DFT results

## orthorhombic CrTiCN [Pmmm], +3% shear strain between [010] and [001]
MACE-MPA-0 (machine-learned potential) results
energy relative to the unstrained cell: 2.543 meV/atom
shear stress: 3.066 GPa

## double perovskite Sr2MgWO6 [I4/m], -3% biaxial strain in the (001) plane, other dimensions held
DFT (PBEsol) results
energy relative to the unstrained cell: 23.90 meV/atom
mean in-plane stress, positive in tension: -11.12 GPa

## hexagonal CoAg [P-6m2], -1% biaxial strain in the (11-20) plane
EAM (force field) results
energy relative to the unstrained cell: 1.715 meV/atom
mean in-plane stress, positive in tension: -1.897 GPa

## monoclinic Ag3Cu3Sn2 [Pm], +2% uniaxial strain along [100]
DFT (PBE) results
energy relative to the unstrained cell: 0.890 meV/atom
uniaxial stress, positive in tension: 0.750 GPa

## rhombohedral ordered Cd0.5Zn0.5Se0.5Te0.5 [R3m], -1.2% biaxial strain in the (10-10) plane
DFT (PBE) results
energy relative to the unstrained cell: 1.453 meV/atom
mean in-plane stress, positive in tension: -0.900 GPa

## InAlPAs [R3m], +2% biaxial strain in the (0001) plane
DFT (PBEsol) results
energy relative to the unstrained cell: 8.267 meV/atom
mean in-plane stress, positive in tension: 2.681 GPa

## Ge7Si [P3m1], +1% biaxial strain in the (0001) plane
MACE-MPA-0 (machine-learned potential) results
energy relative to the unstrained cell: 2.399 meV/atom
mean in-plane stress, positive in tension: 1.633 GPa

## monoclinic ordered PtSi0.25Ge0.75 [Pm], +3% biaxial strain in the (001) plane
PET-MAD-S 1.6 (machine-learned potential) results
energy relative to the unstrained cell: 16.18 meV/atom
mean in-plane stress, positive in tension: 4.832 GPa

## WS2 [P63/mmc], +1% biaxial strain in the (0001) plane, other dimensions held
PBE+D3(BJ) results
energy relative to the unstrained cell: 3.086 meV/atom
mean in-plane stress, positive in tension: 2.945 GPa

## rhombohedral ordered Ge0.125Si0.875 [R3m], -3% biaxial strain in the (0001) plane
DFT-LDA results
remark: doubtful
energy relative to the unstrained cell: 25.82 meV/atom

## cubic Ba2TiSnO6 [Fm-3m], -0.8% biaxial strain in the (001) plane
DFT (PBEsol) results
energy relative to the unstrained cell: 1.978 meV/atom
mean in-plane stress, positive in tension: -2.749 GPa

## orthorhombic HfSnO4 [Cmmm], -1.2% uniaxial strain along [001]
DFT (PBEsol) results
energy relative to the unstrained cell: 2.041 meV/atom
uniaxial stress, positive in tension: -4.266 GPa

## monoclinic InGa3Al2N6 [Cm], -2% biaxial strain in the (001) plane
DFT (PBE) results
energy relative to the unstrained cell: 9.780 meV/atom
mean in-plane stress, positive in tension: -6.663 GPa

## Mg10AlAs [Amm2], +2.4% uniaxial strain along [010], other dimensions held
MACE-MPA-0 (machine-learned potential) results
energy relative to the unstrained cell: 1.881 meV/atom
uniaxial stress, positive in tension: 1.095 GPa

## GeSi13 [R3m], -1% uniaxial strain along [1-100]
Tersoff (force field) results
energy relative to the unstrained cell: 0.879 meV/atom
uniaxial stress, positive in tension: -1.386 GPa

## monoclinic ordered In0.75Ga0.25P [Cm], +0.5% uniaxial strain along [001]
DFT (r2SCAN) results
energy relative to the unstrained cell: 0.172 meV/atom
uniaxial stress, positive in tension: 0.505 GPa

## rhombohedral ordered CdSe0.2Te0.8 [R3m], +1.6% biaxial strain in the (0001) plane
DFT (PBE) results
energy relative to the unstrained cell: 3.657 meV/atom
mean in-plane stress, positive in tension: 1.024 GPa

## monoclinic ordered InGa0.5Al0.5O3 [Cm], -2.4% biaxial strain in the (100) plane
DFT (r2SCAN) results
energy relative to the unstrained cell: 9.292 meV/atom
mean in-plane stress, positive in tension: -5.353 GPa

## trigonal AlVC2 [P3m1], -1% uniaxial strain along [0001]
PET-OMat-S (machine-learned potential) results
energy relative to the unstrained cell: 0.805 meV/atom
uniaxial stress, positive in tension: -2.334 GPa

## InGa2Al3N6 [Cm], +4.5% shear strain between [010] and [100]
PET-OMat-S (machine-learned potential) results
energy relative to the unstrained cell: 6.939 meV/atom
shear stress: 4.136 GPa

## rhombohedral InGaZnO4 [R3m], +2% biaxial strain in the (0001) plane
MACE-MPA-0 (machine-learned potential) results
energy relative to the unstrained cell: 6.912 meV/atom
mean in-plane stress, positive in tension: 4.391 GPa

## Pb2Ge5Si5 [P3m1], +1.6% biaxial strain in the (0001) plane, other dimensions held
MACE-MPA-0 (machine-learned potential) results
energy relative to the unstrained cell: 5.377 meV/atom
mean in-plane stress, positive in tension: 2.094 GPa

## trigonal GaAl2As3 [P3m1], +2% biaxial strain in the (11-20) plane, other dimensions held
DFT (PBEsol) results
energy relative to the unstrained cell: 9.437 meV/atom
mean in-plane stress, positive in tension: 3.201 GPa

## PbSnSTe [R3m], -0.5% biaxial strain in the (0001) plane
DFT-LDA results
energy relative to the unstrained cell: 0.382 meV/atom
mean in-plane stress, positive in tension: -0.445 GPa